DFT results

atomic H adsorbed on Si-terminated NiSi2(111) precovered with 7.8 H per nm², 1.15 nm² cell | rev-vdW-DF2 | nearest-neighbour H_ads–Ni_surf distance: 1.53 Å | nearest-neighbour H_ads–Si_surf distance: 1.89 Å